{"formula": "amorphous In-Zn-O with In:Zn = 1:5", "case": "Zn atom (neighbours O at 1.90, 1.97, 2.01 and 2.15 Å; nearest metal Zn at 2.70 Å; 2.72 Å from the defect) at an O vacancy (charge +2; the missing O was bonded to 4 Zn; nearest metals Zn at 1.7 Å, Zn at 2.4 Å, Zn at 2.7 Å, Zn at 2.9 Å and In at 3.1 Å)", "xc": "LAK ΔSCF on r2SCAN geometries", "remark": "not checked against measurements; a learned potential made the glass; includes a lasting rearrangement of the glass; without the cell's charged background, about 0.2 eV higher per unit of positive charge", "Zn 2p core-level shift (CLS) from the mean Zn binding energy in the pristine film [eV]": 0.71}